1. interstitial Ga atom in the vicinity of the a-HfO2/a-InGaZn4O7 interface, 4.0 Å into the amorphous InGaZn4O7 from interface 2, bonded to 5 O at charge +3, Fermi level at the VBM of amorphous InGaZn4O7, against α-Ga: HISS (remark: one site in one model; includes a wider rearrangement of the stack; not converged with the cell's size; a hybrid's energy for a metal is a doubtful reference; not checked against measurements) E_form(q = +3) -10.45 eV
2. CH2 on the CH3-modified NiSi2(111) slab (silicon termination, initial CH3 surface density 3.5 per nm²), 1.15 nm² cell: optB88-vdW//rev-vdW-DF2 (remark: the same calculation in rev-vdW-DF2 missed its lab check on clean surfaces) formation energy with CH4(g) and H2(g) as reference states 1.05 eV, ΔE_ads relative to the clean surface (positive = weaker adsorption) -0.01 eV
3. Hf(HCl)(NH2)Cp2Cl adsorbed on Hf/N-terminated HfN(100): optB88-vdW//rev-vdW-DF2 (remark: the same calculation in rev-vdW-DF2 missed its lab check; an adsorbate's ring lies on the surface, and has nearly left its metal; some starts fell apart, so it may be short-lived) formation energy referenced to solid Hf and gas-phase CH4, HCl, NH3 and H2 4.09 eV
4. O_i near the Al2SiO5/GaN(0001) interface, 0.0 Å into the amorphous Al2SiO5 from interface 2, the N face, (000-1), of GaN against Al2SiO5, bonded to 1 Al + 3 Ga at charge +2, bonded to 1 Ga + 2 Si at charge -2, Fermi level at the VBM of GaN, against O2 molecules: HISS (remark: one site in one model; its depth differs with its charge; not checked against measurements) E_form(q = +1) -1.10 eV
5. COOH adsorbed on Ru(10-15) precovered with 1.2 dmpd per nm², 1.69 nm² cell, dmpd: 2,4-dimethylpentadienyl: RPBE//rev-vdW-DF2 (remark: the same calculation in rev-vdW-DF2 missed its lab check on clean surfaces) ΔEf (vs. H2O(g), CH4(g), H2(g)) 1.66 eV
6. SiHI adsorbed on Si-terminated HfSi(210) (axes b < c < a): RPBE//rev-vdW-DF2 (remark: the same calculation in rev-vdW-DF2 missed its lab check) ΔEf (vs. SiH4(g), HI(g), H2(g)) -1.18 eV
7. Ti(CH3)Cp2 adsorbed on Si-terminated TiSi(210) (axes b < c < a): r2SCAN+rVV10//rev-vdW-DF2 (remark: the same calculation in rev-vdW-DF2 missed its lab check) ΔEf (vs. Ti(s), CH4(g), H2(g)) 10.69 eV
8. CHCHCCHCHCHO/Rh(100): RPBE//rev-vdW-DF2 (remark: the same calculation in rev-vdW-DF2 missed its lab check) ΔEf (vs. CH4(g), H2O(g), H2(g)) 7.75 eV
9. cyclo[CH2CH2CH2CHCHCH] on the Si/Ti-terminated C54 TiSi2(131) surface (a < b < c setting): r2SCAN+rVV10//rev-vdW-DF2 (remark: the same calculation in rev-vdW-DF2 missed its lab check) formation energy with CH4(g) and H2(g) as reference states 5.06 eV
10. N vacancy close to the GaN(1-100)/Si3N4 interface, 0.5 Å into the GaN from interface 2, at a site bonded to 3 Ga + 1 Si, Fermi level at the VBM of GaN, against N2 molecules: HISS (remark: one site in one model; not checked against measurements) E_form(q = +1) 1.87 eV, E_form(q = 0) 4.82 eV, E_form(q = -1) 7.73 eV, E_form(q = -2) 12.52 eV, E_form(q = -3) 17.09 eV
11. interstitial O atom in the vicinity of the a-ZrO2/a-Al2O3 interface, 0.9 Å into the amorphous Al2O3 from interface 1, bonded to 2 Al + 1 Zr at charge +2, bonded to 3 Al at charge -2, Fermi level at the VBM of amorphous ZrO2, against O2 molecules: HISS (remark: one site in one model; its depth differs with its charge; not checked against measurements) E_form(q = -1) 3.93 eV
12. N_O point defect close to the interface of amorphous Al2O3 on amorphous InGaZn4O7, 6.4 Å into the amorphous InGaZn4O7 from interface 1, at a site bonded to 1 Ga + 1 In + 2 Zn, Fermi level at the VBM of amorphous InGaZn4O7, against N2 molecules and O2 molecules: DFT-HSE06 (remark: one site in one model; includes a wider rearrangement of the stack; not checked against measurements) E_form(q = +2) 1.14 eV, E_form(q = +1) 2.62 eV
13. N(CH3)2 adsorbed on the Al-terminated Ni2Al3(10-11) surface: optB88-vdW//rev-vdW-DF2 (remark: the same calculation in rev-vdW-DF2 missed its lab check) ΔEf (vs. CH4(g), NH3(g), H2(g)) 0.25 eV
14. C-site vacancy in the interface region of SiO2 on a 4H-SiC(1-100) substrate, 1.2 Å into the 4H-SiC from interface 2, at a site bonded to 4 Si, Fermi level at the VBM of 4H-SiC, against graphite: DFT-HSE06 (remark: one site in one model; not checked against measurements) E_form(q = +1) 3.14 eV, E_form(q = 0) 4.43 eV, E_form(q = -1) 7.37 eV
15. Al(C2H5)3I on the Al/Cu-terminated (101) facet of the θ phase of CuAl2: rev-vdW-DF2 (remark: this method missed its lab check) energy of formation from Al(s), CH4(g), HI(g) and H2(g) 1.91 eV
16. Si/Ti-terminated Ti5Si3(0001) with adsorbed CH3CH2C: r2SCAN+rVV10//rev-vdW-DF2 (remark: the same calculation in rev-vdW-DF2 missed its lab check; run without spin, with rev-vdW-DF2's change with spin added; the program warned about an electronic state) formation energy with CH4(g) and H2(g) as reference states 1.39 eV
17. H interstitial near the interface between HfO2/SiO2 and Si0.75Ge0.25(001) strained to Si, 1.4 Å into the amorphous SiO2 from interface 1, the upper (001) face of Si0.75Ge0.25 against SiO2, bonded to 2 Si at charge +1, bonded to 1 Si at charge -1, Fermi level at the VBM of Si0.75Ge0.25, against H2 molecules: DFT-r2SCAN (remark: one site in one model; its rebonding leaves an atom further out short of a bond; not checked against measurements) E_form(q = 0) 0.97 eV, E_form(q = -1) 1.45 eV
18. SiH3SiHSiH3 on the Si-terminated (112) surface of tetragonal MoSi2 bearing 1.8 C6H6 species per nm², 1.65 nm² cell: r2SCAN+rVV10//rev-vdW-DF2 (remark: the same calculation in rev-vdW-DF2 missed its lab check on clean surfaces) formation energy with SiH4(g) and H2(g) as reference states -0.89 eV
19. interstitial O atom in the vicinity of the a-HfO2/a-SiO2 interface, 3.4 Å into the amorphous HfO2 from interface 2, bonded to 2 O at charge +2, bonded to 4 Hf at charge -2, Fermi level at the VBM of amorphous HfO2, against O2 molecules: DFT-HSE06 (remark: one site in one model; not converged with the cell's size; its depth differs with its charge; not checked against measurements) E_form(q = +2) -0.51 eV
20. CHCHCCCH adsorbed on Co/Si-terminated CoSi2(110): rev-vdW-DF2 (remark: this method missed its lab check; the surface itself rearranges) formation energy with CH4(g) and H2(g) as reference states 6.06 eV
21. HCO(ads) on N(CH3)2-precovered Mo(110) with a N(CH3)2 areal density of 4.5 × 10^14 cm⁻², 1.12 nm² cell: r2SCAN+rVV10//rev-vdW-DF2 (remark: the same calculation in rev-vdW-DF2 missed its lab check on clean surfaces) ΔEf (vs. CH4(g), H2O(g), H2(g)) 0.62 eV, ΔE_ads relative to the clean surface (positive = weaker adsorption) 0.37 eV
22. Ir(CO)3(ads) on CH3C-precovered Ir(111) with a CH3C areal density of 6.2 × 10^14 cm⁻², 1.61 nm² cell: optB88-vdW//rev-vdW-DF2 (remark: the same calculation in rev-vdW-DF2 missed its lab check on clean surfaces) energy of formation from Ir(s), CH4(g), H2O(g) and H2(g) 4.15 eV
23. SiN(C(CH3)(NCH(CH3)2))(CH(CH3)2) adsorbed on Ni/Si-terminated NiSi(010) (axes b < a < c): rev-vdW-DF2 (remark: this method missed its lab check; the surface itself rearranges) formation energy ΔEf with respect to gaseous CH4, NH3, SiH4 and H2 4.19 eV
24. H interstitial near the interface of SiO2 and Si0.5Ge0.5(001) strained to Si, 0.9 Å into the amorphous SiO2 from interface 2, bonded to 1 O at charge +1, bonded to 1 Si at charge -1, Fermi level at the VBM of Si0.5Ge0.5, against H2 molecules: DFT-r2SCAN (remark: one site in one model; not checked against measurements) E_form(q = +1) 1.23 eV, E_form(q = -1) 1.38 eV